GdI3 [No. 148] / r²SCAN+rVV10 / largest atomic moment: 7.01 μB / magnetisation: 0.00 T / lead of parallel spins over the best other order: -1 meV per magnetic atom
InMnMgS4 [No. 74] / r²SCAN / largest atomic moment: 3.82 μB / magnetisation: 0.32 T / size of the spin polarisation at Fermi level: 100 % / lead of parallel spins over the best other order: 24 meV per magnetic atom